Simulation summary

Compound & Case & Theory & Remark & two-body interaction energy at 0.4 Å separation [eV] & two-body interaction energy at 0.45 Å separation [eV] & two-body interaction energy at 0.5 Å separation [eV] & two-body interaction energy at 0.6 Å separation [eV] & two-body interaction energy at 0.7 Å separation [eV] & two-body interaction energy at 0.8 Å separation [eV] \\
\hline
pair of neutral Te and Bi atoms in vacuum & lowest state found, E(AB) − E(A) − E(B) & scalar-relativistic LDA & not checked against measurements & 9184.4 & 6464.9 & 4711.2 & 2652.7 & 1547.8 & 946.8 \\